r2SCAN meta-GGA gives RbSnBi in P63mc a lattice constant a of 4.578 Å and a lattice constant c of 13.63 Å.
r2SCAN meta-GGA gives Sc2In3AlN6 in P31m, No. 157 a lattice constant a of 6.021 Å and a lattice constant c of 5.453 Å.